First-principles data

r2SCAN+U run on Ca2AlWO6 (P2_1/c) finished: phonon cutoff frequency = 846 cm-1, average phonon frequency ⟨ω⟩ = 369 cm-1, Debye temperature θD from the average phonon frequency = 708 K, largest gap in the phonon spectrum = 62 cm-1, vibrational zero-point energy = 68.7 meV/atom, specific heat capacity at constant volume cV (T = 298 K) = 0.488 J/g·K